With vdW-DF-C09, we obtain for La<sub>2</sub>ScInO<sub>6</sub> (space group P2<sub>1</sub>/c, monoclinic) (+1.2% isotropic strain within the (001) plane) a reciprocal of the direction-averaged inverse hole effective mass of 1.248 m0.
Calculations on tetragonal GeS<sub>2</sub> (space group I-42d, tetragonal) (-0.5% isotropic strain within the (110) plane) with PBE+D3(BJ) yield a reciprocal of the direction-averaged inverse hole effective mass of 0.572 m0, an energy difference ΔE with respect to the unstrained lattice of 0.202 meV atom⁻¹ and an average in-plane stress (tensile positive) of -0.264 GPa.
With PBEsol+D3, we obtain for Au<sub>2</sub>AsPO<sub>8</sub> (space group C2, monoclinic) a reciprocal of the direction-averaged inverse hole effective mass of 2.693 m0.
With DFT (LDA), we obtain for ordered HTa<sub>0.5</sub>Nb<sub>0.5</sub>O<sub>3</sub> (space group R32, rhombohedral) a reciprocal of the direction-averaged inverse hole effective mass of 0.738 m0.